DFT results

formula & space group & system & method & result \\
\hline
Ni$_{0.5}$Cr$_{0.5}$Si & P2$_{1}$3 & chemically disordered alloy & r²SCAN & mean nearest-neighbour Cr–Cr distance 2.77 Å; average nearest-neighbor distance d(Cr–Ni) 2.80 Å; average nearest-neighbor distance d(Cr–Si) 2.44 Å; mean nearest-neighbour Ni–Ni distance 2.75 Å; average nearest-neighbor distance d(Ni–Si) 2.42 Å \\
RuAl0.733Hf0.267 & Pm-3m & random alloy & r²SCAN & average nearest-neighbor distance d(Ru–Al) 2.63 Å; average nearest-neighbor distance d(Ru–Hf) 2.69 Å \\
LaCo$_{1.5}$Rh$_{0.5}$Ge$_{2}$ & I4/mmm & chemically disordered alloy & r²SCAN & average nearest-neighbor distance d(Rh–Ge) 2.45 Å; average nearest-neighbor distance d(Co–Ge) 2.37 Å \\
Ba$_{2}$V$_{0.75}$Fe$_{0.25}$O$_{4}$ & P2$_{1}$/c & chemically disordered alloy & r²SCAN+U & average nearest-neighbor distance d(V–O) 1.76 Å; average nearest-neighbor distance d(Fe–O) 1.88 Å \\
Al0.117Ga0.883N & P63mc & random alloy & r²SCAN & average nearest-neighbor distance d(Al–N) 1.90 Å; average nearest-neighbor distance d(Ga–N) 1.95 Å \\
Cu2Hg0.5Mn0.5SiS4 & Pmn21 & random alloy & r²SCAN & average nearest-neighbor distance d(Hg–S) 2.56 Å; average nearest-neighbor distance d(Mn–S) 2.44 Å \\
Ca0.5Y0.5Mo6S8 & R-3 & random alloy & r²SCAN & average nearest-neighbor distance d(Ca–S) 2.99 Å; average nearest-neighbor distance d(Y–S) 2.95 Å \\
Zn0.375Mg0.625V2O4 & I41/a & random alloy & r²SCAN+U & average nearest-neighbor distance d(Zn–O) 1.97 Å; average nearest-neighbor distance d(Mg–O) 1.97 Å \\
CdSi$_{0.1}$Sn$_{0.9}$P$_{2}$ & I-42d & chemically disordered alloy & r²SCAN+rVV10 & average nearest-neighbor distance d(Sn–P) 2.51 Å; average nearest-neighbor distance d(Si–P) 2.28 Å \\
LaSc$_{0.5}$Lu$_{0.5}$O$_{3}$ & Pnma & chemically disordered alloy & r²SCAN & average nearest-neighbor distance d(Lu–O) 2.20 Å; average nearest-neighbor distance d(Sc–O) 2.12 Å \\
LaAuSn$_{0.75}$Ge$_{0.25}$ & P6$_{3}$mc & chemically disordered alloy & r²SCAN & average nearest-neighbor distance d(Au–Ge) 2.67 Å; average nearest-neighbor distance d(Au–Sn) 2.79 Å \\
Zr0.938Mn0.062O2 & P21/c & random alloy & r²SCAN & average nearest-neighbor distance d(Zr–O) 2.16 Å; average nearest-neighbor distance d(Mn–O) 2.10 Å \\
Mo$_{0.75}$V$_{0.25}$P$_{4}$ & C2/c & chemically disordered alloy & r²SCAN & average nearest-neighbor distance d(V–P) 2.42 Å; average nearest-neighbor distance d(Mo–P) 2.44 Å \\
Lu$_{0.208}$Sc$_{1.792}$O$_{3}$ & Ia-3 & chemically disordered alloy & r²SCAN & average nearest-neighbor distance d(Sc–O) 2.12 Å; average nearest-neighbor distance d(Lu–O) 2.20 Å \\
Nb$_{0.25}$W$_{0.75}$ & Im-3m & chemically disordered alloy & r²SCAN & mean nearest-neighbour W–W distance 2.76 Å; average nearest-neighbor distance d(W–Nb) 2.78 Å; mean nearest-neighbour Nb–Nb distance 2.79 Å \\
Mn$_{3}$Ag$_{0.75}$Cu$_{0.25}$N & Pm-3m & chemically disordered alloy & r²SCAN & average nearest-neighbor distance d(Mn–Ag) 2.84 Å; average nearest-neighbor distance d(Mn–Cu) 2.80 Å \\
Cu2Zn0.083Mg0.917SiSe4 & Pmn21 & random alloy & r²SCAN & average nearest-neighbor distance d(Zn–Se) 2.49 Å; average nearest-neighbor distance d(Mg–Se) 2.59 Å \\
Ca$_{0.108}$Ba$_{0.892}$O & Fm-3m & chemically disordered alloy & r²SCAN & average nearest-neighbor distance d(Ba–O) 2.76 Å; average nearest-neighbor distance d(Ca–O) 2.57 Å \\
B$_{0.25}$Al$_{0.75}$N & P6$_{3}$mc & chemically disordered alloy & r²SCAN & average nearest-neighbor distance d(Al–N) 1.88 Å; average nearest-neighbor distance d(B–N) 1.68 Å \\
Cu$_{2}$SiSe$_{2.25}$S$_{0.75}$ & Cc & chemically disordered alloy & r²SCAN & average nearest-neighbor distance d(Cu–Se) 2.41 Å; average nearest-neighbor distance d(Cu–S) 2.28 Å; average nearest-neighbor distance d(Si–Se) 2.32 Å; average nearest-neighbor distance d(Si–S) 2.20 Å \\
ZnSnAs$_{0.75}$Sb$_{1.25}$ & I-42d & chemically disordered alloy & r²SCAN+rVV10 & average nearest-neighbor distance d(Zn–Sb) 2.62 Å; average nearest-neighbor distance d(Zn–As) 2.48 Å; average nearest-neighbor distance d(Sn–Sb) 2.80 Å; average nearest-neighbor distance d(Sn–As) 2.65 Å \\
Ir$_{0.75}$V$_{0.25}$O$_{2}$ & P4$_{2}$/mnm & chemically disordered alloy & r²SCAN+U & average nearest-neighbor distance d(V–O) 1.95 Å; average nearest-neighbor distance d(Ir–O) 1.98 Å \\
AgAl0.5Ga0.5Se2 & I-42d & random alloy & r²SCAN & average nearest-neighbor distance d(Al–Se) 2.40 Å; average nearest-neighbor distance d(Ga–Se) 2.42 Å \\
Ta0.25Y0.75B2 & P6/mmm & random alloy & r²SCAN & average nearest-neighbor distance d(Ta–B) 2.59 Å; average nearest-neighbor distance d(Y–B) 2.65 Å \\
Sc$_{0.25}$Al$_{0.75}$B$_{2}$ & P6/mmm & chemically disordered alloy & r²SCAN & average nearest-neighbor distance d(Al–B) 2.41 Å; average nearest-neighbor distance d(Sc–B) 2.45 Å \\
BaTi$_{0.095}$Zr$_{0.905}$O$_{3}$ & Pm-3m & chemically disordered alloy & r²SCAN & average nearest-neighbor distance d(Zr–O) 2.10 Å; average nearest-neighbor distance d(Ti–O) 2.01 Å \\
Sc$_{2}$Te$_{1.125}$Se$_{1.875}$ & Fddd & chemically disordered alloy & r²SCAN+rVV10 & average nearest-neighbor distance d(Sc–Te) 2.89 Å; average nearest-neighbor distance d(Sc–Se) 2.72 Å \\
Sr$_{4}$Hf$_{1.857}$Ti$_{1.143}$O$_{10}$ & I4/mmm & chemically disordered alloy & r²SCAN & average nearest-neighbor distance d(Hf–O) 2.07 Å; average nearest-neighbor distance d(Ti–O) 1.98 Å \\
Gd0.125Y0.875NbO4 & C2/c & random alloy & r²SCAN & average nearest-neighbor distance d(Gd–O) 2.38 Å; average nearest-neighbor distance d(Y–O) 2.36 Å \\
SnSe$_{0.375}$S$_{0.625}$ & Pnma & chemically disordered alloy & r²SCAN+rVV10 & average nearest-neighbor distance d(Sn–S) 2.64 Å; average nearest-neighbor distance d(Sn–Se) 2.76 Å \\
Zr$_{2}$Si$_{0.5}$Rh$_{0.5}$ & I4/mcm & chemically disordered alloy & r²SCAN & average nearest-neighbor distance d(Zr–Si) 2.81 Å; average nearest-neighbor distance d(Zr–Rh) 2.83 Å; mean nearest-neighbour Si–Si distance 2.72 Å; average nearest-neighbor distance d(Si–Rh) 2.70 Å; mean nearest-neighbour Rh–Rh distance 2.71 Å \\
Fe$_{0.75}$Ti$_{0.25}$B & Pnma & chemically disordered alloy & r²SCAN & average nearest-neighbor distance d(Ti–B) 2.27 Å; average nearest-neighbor distance d(Fe–B) 2.21 Å \\